First-principles data

Formula  Space group  System  Functional  Remark  Result
beta-silicon nitride  -  Mg_Si–O_N center, charge 0, spin 1/2, on the N site with 3 Si at a mean 1.74 Å, about C1 symmetry, nucleus: N with 2 Si at 1.74 Å and 1 Mg at 2.00 Å, with the most spin  r2SCAN on HSE06 geometries  -  ¹⁴N NQCC 4.40 MHz; site spin magnetisation (Voronoi-cell integration) 0.681 electrons
amorphous InGaZnO4 of low density (5.24 g/cm³)  -  O atom (bonded to 1 In and 2 Ga; 3.05 Å from the defect) at interstitial H (charge -1; as H on metal; nearest metals Zn at 1.7 Å, Zn at 1.8 Å, In at 3.1 Å, In at 3.4 Å and Zn at 3.7 Å)  LAK on r2SCAN geometries  such values missed their lab check; a learned potential made the glass; the structure isn't a minimum in HSE06; usually not the lowest form at this charge; includes a lasting rearrangement of the glass  ¹⁷O QCC (C_Q) 4.77 MHz
amorphous 3:1:2 indium-gallium-zinc oxide  -  In atom (with a share of the trapped electrons; neighbours O at 2.12, 2.15, 2.27 and 2.39 Å; nearest metal In at 2.96 Å; 1.67 Å from the defect) at an O vacancy (charge 0; the missing O was bonded to 2 In and 1 Ga; nearest metals In at 1.7 Å, In at 1.9 Å, Ga at 2.3 Å, In at 3.3 Å and In at 3.7 Å)  DFT (r2SCAN)  a learned potential made the glass; it may ionize in a larger cell  Δns in the atomic sphere relative to the same atom without the defect 0.12
MoOBr2(a) → MoOBr(a) + Br(a) on the Mo(111) facet  -  -  harmonic transition-state theory on RPBE//rev-vdW-DF2  the saddle has no imaginary mode on a rigid slab  base-10 logarithm of the forward reaction rate constant in s⁻¹ at 200 °C 11.4; base-10 logarithm of the forward reaction rate constant in s⁻¹ at 300 °C 11.7; base-10 logarithm of the forward reaction rate constant in s⁻¹ at 400 °C 11.8; log10 kb (s⁻¹ per site, unit coverages) at 300 °C 8.9
gaseous IrI(CO)  -  name: carbonyliodoiridium  ωB97M-V//ωB97X-D3(BJ)  a ground state's spin is unsure  I 5p contribution to the orbital from which the electron is removed in vertical ionisation 80 %; Ir 5d contribution to the orbital from which the electron is removed in vertical ionisation 13 %; root-mean-square (RMS) radius of the orbital from which the electron is removed in vertical ionization 2.0 Å
1T-SnS2 monolayer, free-standing, with adjacent upper-face and lower-face S vacancies at minimum separation and one Ta atom  -  -  rev-vdW-DF2 on r2SCAN+rVV10 geometries  not checked against measurements; a trap on the path costs more to leave  activation energy for penetration of the sheet from the site where it lands 0.81 eV
the gas-phase dissociation BCl(AsH3)⁻ (rearranged) → BCl⁻ + AsH3  -  -  ωB97M-V//ωB97X-D3(BJ)  not checked against measurements  0 K dissociation energy 3.18 eV
amorphous SiO2 surface with an OH density of 4.1 nm⁻²  -  reaction O-[C4H12NSi]* + Zr(NMe2)4 → O-Zr(NMe2)3* + [C4H12NSi]NMe2 (Zr(NMe2)4 = tetrakis(dimethylamido)zirconium) at a full inhibitor layer of bis(dimethylamino)dimethylsilane (bound by SiMe2(NMe2)2 + H* → SiC4H12N* + C2H7N; 2.1 per nm²), 1.45 nm² cell, gas at 10 Pa  transition-state theory on HSE06-D3(BJ)//r2SCAN+rVV10  not checked against measurements; an unconfirmed saddle; one patch of a glass that a learned potential made; the slab has a lower form; with estimated vibrations  lg(r_net / s⁻¹) per site, competing pathways excluded, T = 150 °C -23.2; lg(r_net / s⁻¹) per site, competing pathways excluded, T = 250 °C -19.7; lg(r_net / s⁻¹) per site, competing pathways excluded, T = 350 °C -17.4
polar o-Hf0.5Zr0.5O2 with 3.12% of the cations replaced by Ca and 1.56% of the O sites left vacant as compensation  -  (001) film at -3% biaxial strain, one quasi-random Zr16Hf15CaO63 cell, uniform polarization reversal with oxygen crossing the cation planes, through Pbcm  DFT (LDA)  the same calculation in r2SCAN+rVV10 missed its lab check; real films switch at far lower fields  intrinsic coercive field from the maximum slope of the switching path, forward 18.9 MV/cm; Ec (intrinsic, max. path slope, backward) 21.1 MV/cm
hydroxylated rutile SnO2 (110) surface with terminal and bridging OH densities of 4.7 and 4.7 nm⁻² respectively  -  reaction (O)2Sn(NMe2)2* + H2O → (O)2Sn(NMe2)(OH)* + HNMe2 (co-reactant's ligand exchange; following O-H* + Sn(NMe2)4 → O-Sn(NMe2)3* + HNMe2 and then O-H* + O-Sn(NMe2)3* → (O)2Sn(NMe2)2* + HNMe2; the grafted Sn is bonded to two O of the surface), 1.29 nm² cell  RPBE//r2SCAN+rVV10  not checked against measurements; sensitive to the slab's thickness; the starting fragment isn't quite the equation's  binding energy before reaction (negative if bound) -0.22 eV; reaction energy from separated reactants to separated products -0.52 eV; reaction energy ΔE, separated reactants → separated products, at the most favorable site found -0.54 eV; reaction energy ΔE, separated reactants → adsorbed products (before desorption) -0.45 eV; E_des (product) -0.07 eV
Σ5 (310)[001] symmetric tilt coincidence-site-lattice boundary in CsCl-type RuAl with Mn occupying the Ru site  -  one solute atom per 0.84 nm²  RPBE  not checked against measurements; the host has moments that may be an artifact  Rice-Wang ΔW_sep per solute, most favorable free-surface site on either side of the fracture (< 0 embrittling) -0.80 eV
HF2⁻-induced Si–Si bond breaking in water at a SiHF-Si edge position of the H-passivated Si10 cage mimicking Si(100)  -  3 further explicit waters, etchant at 1 mol/L, associative path  ωB97M-V/SMD//B3LYP-D4  this method missed its lab check; B3LYP-D4 and ωB97M-V disagree, so the saddle may be misplaced  effective activation Gibbs energy at 25 °C (maximum rise above the lowest preceding minimum, reactants included) 60.1 kJ/mol; log10 of the pseudo-first-order Eyring rate constant per bond in s⁻¹ at 25 °C and 1 mol/L etchant 2.3; log k2 (Eyring, per bond, k2 in M⁻¹ s⁻¹, 25 °C, infinite dilution) 2.3
amorphous In-Ga-Zn oxide (In:Ga:Zn = 2:1:1)  -  O atom (bonded to 3 In and 1 Zn; 2.41 Å from the defect) at an O vacancy holding one H (charge -1; as H on metal; the missing O was bonded to 3 In and 1 Zn; nearest metals Zn at 1.8 Å, In at 2.2 Å, In at 2.7 Å, In at 2.8 Å and In at 3.4 Å)  LAK on r2SCAN geometries  such values missed their lab check; a learned potential made the glass; it may ionize in a larger cell; metals trap two of the electrons, and in HSE06 such forms are almost never as stable as charge +1  ¹⁷O QCC (C_Q) -2.73 MHz
monoclinic-phase HfO2(-111) without adsorbates  -  one impact of a neutral 25 eV H atom, incident along the normal, on a line that passes 0.80 Å from O 1.2 Å below the top and 1.59 Å from Hf 1.2 Å below the top, slab at 0 K  r2SCAN molecular dynamics  not checked against measurements; the slab is thin for this impact; one trajectory, not a mean  number of slab bonds that remain broken 0.00
gas-phase dissociative ionization e⁻ + Mg(iPr)Cl → MgCl + iPr⁺ + 2 e⁻  -  -  ωB97M-V//ωB97X-D3(BJ)  not checked against measurements  thermochemical threshold Eth(0 K) 9.48 eV
Ca atom dissolved interstitially in amorphous Si4O5N2  -  charge 0, mean over cells  DD-PBE0 on r2SCAN geometries  not checked against measurements; a learned potential made the glass; a lower path may be missing  effective migration barrier over 10 Å, measured from the lowest site 2.60 eV
N in place of O in the a-Ta2O5 stack between TiN(001) electrodes, with an added 5.2 O/nm²  -  2.0 Å from the electrode's outer plane at interface 1, at a site bonded to 1 Ta + 1 Ti, 8.6×10¹³ per cm²  LAK  one site in one model; only its sign was checked against measurements  change in the barrier to electrons at the gate electrode (positive when the effective work function goes up) 0.09 eV
ZrO2(-111) (monoclinic phase, bare surface)  -  reaction Zr* + 4 HCOOH(g) → Zr vacancy holding 4 H + Zr(HCOO)4(g) at a top Zr atom (originally bonded to 6 O), 1.33 nm² cell  RPBE//r2SCAN+rVV10  r2SCAN+rVV10 missed its lab check on which materials etch  energy of the overall reaction per atom removed -0.93 eV
tetragonal P42/nmc HfO2 with Sr substituting 3.12% of the cation sites and charge-compensating vacancies on 1.56% of the O sites  -  stress-free, one quasi-random Hf31SrO63 cell  r2SCAN+rVV10  the tetragonal cell is distorted, and is tetragonal only on average; the atoms moved further after the cell was relaxed, which leaves some stress  effective number of nearest neighbors of Sr 7.6; mean interatomic distance from Sr to its bonded neighbors 2.524 Å; effective number of nearest neighbors of Hf 6.6; mean interatomic distance from Hf to its bonded neighbors 2.129 Å; effective number of nearest neighbors of O 3.3; mean interatomic distance from O to its bonded neighbors 2.133 Å
bare Ge(100) p(2×2) surface with tilted dimers  -  Cl atom (bonded to Ge of the surface; one of 2 alike) of reacted Cl2 (split into 2 × Cl (on Ge)), coverage 0.78 per nm²  r2SCAN+rVV10  other products may be lower  Cl–Ge bond length to the surface 2.18 Å; vertical distance above the highest heavy atom of the adsorbate-free surface 1.6 Å
4H-SiC  P63mc  interstitial H, 4H polytype, charge -1  r2SCAN + T-matrix  not checked against measurements; the defect's scattering is probably a little low; a weak resonance can come from the cell's size  frequency of resonant phonon scattering 7.0 THz
amorphous Rh65B35 (a-Rh65B35)  -  melt-quenched  r2SCAN on PBEsol geometries  not fully relaxed; a learned potential made the glass  N(EF) 0.77 states/(eV atom)
amorphous 1:1:4 indium-gallium-zinc oxide  -  O atom (bonded to 4 Zn; 2.96 Å from the defect) at interstitial H (charge +1; as a hydroxyl; nearest metals Zn at 2.5 Å, Zn at 2.5 Å, Zn at 2.6 Å, Zn at 2.7 Å and Ga at 3.2 Å)  DFT (r2SCAN)  not checked against measurements; a learned potential made the glass; without the cell's charged background, about 0.2 eV higher per unit of positive charge; with the core hole its sign may differ  initial-state O 1s core-level shift (CLS) from the mean O binding energy in the defect-free film 0.42 eV; ΔEB(O 1s, initial state) with respect to the same site in the defect-free cell 0.01 eV
rutile phase of TiO2  -  (100) film strained 25% of the way to the lattice of IrO2, space group P42/mnm  r2SCAN+rVV10  not checked against measurements; its symmetry isn't settled  ⟨Ti–X⟩ bond length 1.961 Å; shortest Ti–ligand distance 1.959 Å; effective number of neighbours coordinating titanium 6; max. Ti displacement from ideal site 0.00 Å; max. O displacement from ideal site 0.00 Å